crystal & case & functional & remark & onset of the O K-edge absorption (where the cross-section reaches 0.25 Mb) [eV] & centroid of the O K-edge absorption (over 528 to 548 eV) [eV] & peak energy of the O K-edge absorption (1st of 3 peaks) [eV] & peak energy of the O K-edge absorption (2nd of 3 peaks) [eV] & peak energy of the O K-edge absorption (3rd of 3 peaks) [eV] \\
\hline
glassy InGaZnO$_4$ & O atom (neighbours Ga at 1.82 Å (which has 4 O), In at 2.10 Å (4 O), In at 2.11 Å (6 O)), sample 7, generated by quenching, no defect introduced, smeared by 1 eV, energy axis anchored to the peak position measured for ZnO & r2SCAN with a full core hole & such values missed their lab check; a learned potential made the glass & 532.06 & 538.36 & 533.7 & 536.4 & 545.7 \\